GeSi5 (Pbam); r2SCAN+rVV10; ρ: 2.82 g/cc; signed distance to the hull of all other phases (positive above): 39 meV per atom; cohesive energy E_c: 4.65 eV per atom